Calculated properties

rev-vdW-DF2//r2SCAN+rVV10 run on O-covered TiN(111) (1 ML O in the sites the next N layer would occupy), 1/3 of the O carrying H, reaction O-[C5H13O2Si]* + Ru(EtCp)2 → O-Ru(EtCp)* + [C5H13O2Si]EtCp (Ru(EtCp)2 = bis(ethylcyclopentadienyl)ruthenium) at a full inhibitor layer of trimethoxy(propyl)silane (bound by Si(nPr)(OMe)3 + H* → SiC5H13O2* + CH4O; 1.8 per nm²), 1.62 nm² cell (remark: not checked against measurements; a surface atom is drawn up, over an unknown barrier; from a constrained structure, not a true saddle; other bonds change too) finished: transition-state energy relative to the separated reactants = 5.49 eV, transition-state energy relative to the adsorbed state = 6.18 eV
r2SCAN ΔSCF run on low quartz (silicon(IV) oxide), potassium at an interstitial site next to magnesium on the silicon site (K(i)–Mg(Si)), charge -1, atom: K with 9 O at 2.40 to 3.01 Å, 1 Mg at 2.80 Å and 2 Si at 3.04 to 3.08 Å, part of the defect (remark: such values missed their lab check, which had only other elements) finished: K 2p core-level binding energy shift relative to interstitial K in charge state +1 = -2.30 eV, initial-state K 2p binding-energy shift with respect to the K interstitial with charge +1 = -2.23 eV, final-state contribution to the K 2p core-level shift relative to interstitial K in charge state +1 = -0.07 eV
rev-vdW-DF2 on r2SCAN+rVV10 geometries run on methyl-terminated OSG (SiCOH) with Me/Si ≈ 0.33 (Si30C10O55H30 cell), reaction Si-CH3 + H2 → Si-H + CH4 of one molecule with one Si-CH3 bond, at one 1.84 Å bond picked as typical, with the attacked Si bonded to 3 O and 1 C, and the leaving C to 3 H and 1 Si at angles of 111°, 111° and 111° to the bond (remark: barely checked against measurements; the glass is a bond-switching model; other bonds change too; probably about 0.2 eV too low, to judge by coupled cluster on molecules) finished: saddle-point energy (isolated molecule + pristine glass taken as zero) = 2.91 eV, activation barrier ΔE‡ referenced to the molecule's most stable precursor state at the bond = 2.96 eV
ωB97X-D3(BJ) run on gaseous HCO⁻, singlet, anion of: formyl radical finished: charge on the C atom from Hirshfeld population analysis (HPA) = -0.44 e, charge on the O atom from Hirshfeld population analysis (HPA) = -0.42 e, charge on the H atom from Hirshfeld population analysis (HPA) = -0.14 e
PBEsol on r2SCAN geometries run on an extra Ag atom in amorphous Ta4N5, relaxed from the largest voids, mean over sites (remark: the same calculation in r2SCAN missed its lab check; a learned potential made the glass; the glass settled further at some sites; some hops end in hardly any well; single hops understate the barrier to diffusion) finished: lowest single-hop migration barrier = 2.18 eV, E_sol(TS) of the lowest-barrier hop, ref. bulk Ag = 3.21 eV
PBEsol on r2SCAN+rVV10 geometries run on Si-substituted rutile TiO2 (1 Si_Ti per 8-f.u. cell), (110) film at 0% biaxial strain, space group C2/m, the ideal rutile cell's axes a ≤ b (remark: not checked against measurements; for one orientation of the dopants) finished: a-axis Born effective charge averaged over the O atoms = -2.87 e, mean oxygen dynamical effective charge along the b axis = -2.87 e, site-averaged BEC of O along c = -3.49 e
scalar-relativistic r2SCAN run on isolated system of one neutral beryllium atom and one neutral tin atom, lowest electronic state found finished: splitting between the two lowest-energy electron configurations found (R = 0.2 Å) = 0.59 eV, splitting between the two lowest-energy electron configurations found (R = 0.25 Å) = 0.01 eV, splitting between the two lowest-energy electron configurations found (R = 0.3 Å) = 0.75 eV, splitting between the two lowest-energy electron configurations found (R = 0.5 Å) = 0.70 eV, splitting between the two lowest-energy electron configurations found (R = 0.6 Å) = 0.26 eV, splitting between the two lowest-energy electron configurations found (R = 0.7 Å) = 0.07 eV
PBE0-D3(BJ)/SMD//B3LYP-D4 with no outer waters run on reaction of [Pd(H2O)4]²⁺ with C2H3N3 in water to give [Pd(C2H3N3)(H2O)3]²⁺ and H2O, ligand, in any protonation state: 1,2,4-triazole (remark: the same calculation in ωB97M-V/SMD missed its lab check; the method's mean absolute error on like measurements is 8.8 log units) finished: log10 of the complex formation constant at 25 °C = 11.3
r2SCAN-D4//ωB97X-D3(BJ) run on gas-phase dissociative ionization e⁻ + Zr(allyl)Cl3 → ZrCl3⁺ + allyl + 2 e⁻ (remark: not checked against measurements) finished: minimum energy thermochemically required for the reaction at 0 K = 10.34 eV
r2SCAN with semicore states run on amorphous InGaZnO4 with a low mass density of 5.53 g cm⁻³, O atom (bonded to 3 In and 1 Zn at 2.12 to 2.22 Å), defect-free, quenched sample 3 (remark: such values missed their lab check; a learned potential made the glass) finished: ¹⁷O quadrupole coupling constant (C_Q) = -1.98 MHz
r2SCAN+rVV10 run on a single Ir adatom on Mo(110) under 1.5% of biaxial tension (remark: this method missed its lab check on metal adatoms) finished: adatom binding energy relative to the free atom (negative = bound) = -7.474 eV
transition-state theory on optB88-vdW//r2SCAN+rVV10 run on amorphous HfO2 with 6.7 OH per nm², reaction Hf(NMe2)4 → HfC8H24N4(H)* (in which the surface's O-H bond parts, with what it took from the surface in brackets; Hf(NMe2)4 = tetrakis(dimethylamido)hafnium), 1.19 nm² cell, gas at 10 Pa (remark: r2SCAN+rVV10 missed its lab check on sticking probabilities; from a constrained structure, not a true saddle; includes a rearrangement of the surface; one patch of a glass that a learned potential made; with estimated vibrations) finished: lg(k/s⁻¹) for the reaction starting from the adsorbed state, 250 °C = 12.7
B3LYP-D4/C-PCM run on aqueous cleavage of the Ge-Si bond of GeH-Si at a corner of a ten-atom cage cut from silicon and capped with H, as on a (111) face, with Si elsewhere (a cluster model of SiGe) by HF2⁻, 3 further explicit waters, etchant at 1 mol/L, direct path with no adduct (remark: this method missed its lab check; ωB97M-V's barriers for Ge and SiGe are far above those from measured etch rates) finished: G(top) − G(bottom) at 25 °C for the two points that set the ωB97M-V barrier = 184.4 kJ/mol
CCSD(T)//PBE0-D3(BJ) run on the gas-phase reaction CH3CCC(CH3)O → CH3CCCO + CH3 finished: reaction enthalpy at 298 K = 360.6 kJ/mol
r2SCAN+rVV10 run on ruthenium cluster (n = 4) on a bare IrO2(110) substrate, lowest form found, unreacted with the surface (remark: this method missed its lab check; the thin slab distorts) finished: formation energy per atom with respect to bulk metal = 1.26 eV, binding energy per atom relative to free atoms (positive = bound) = 5.41 eV, ΔE of fission into supported clusters of size 2 and 2 = 1.36 eV
rev-vdW-DF2 run on Hf(OMe)4 adsorbed on bare W(110), coverage 0.88 per nm², intact (remark: the same calculation in r2SCAN+rVV10 missed its lab check; counts from the monomer, though the vapour can be largely dimers) finished: adsorbate binding energy Eb (more negative = stronger binding) = -3.25 eV